Computed values

crystal; case; theory; remark; log10(θ) at adsorption-desorption equilibrium for the intact molecule, 250 °C, reactions ignored
non-crystalline SiO2 with 4.1 surface OH groups per square nanometer; "bis(ethylcyclopentadienyl)ruthenium adsorbed on a full inhibitor layer of butanoic acid (bound by nPrCOOH + OH* → C4H7O2* + H2O; 3.4 per nm²), less one molecule per cell,, in-plane cell area 1.45 nm², pressure of the gas 10 Pa"; transition-state theory on rev-vdW-DF2//r²SCAN+rVV10; "not checked against measurements; one patch of a glass that a learned potential made; the slab has a lower form; with estimated vibrations"; -8.4